Formula & System & Method & Remark & ¹⁷O quadrupolar coupling constant C_Q [MHz] \\
\hline
low-density non-crystalline InGaZnO4 (mass density 5.53 g/cm³) & O atom (bonded to 2 Ga and 1 Zn at 1.86 to 1.92 Å), defect-free, quenched sample 3 & LAK on r2SCAN geometries & such values missed their lab check; a learned potential made the glass & 4.42 \\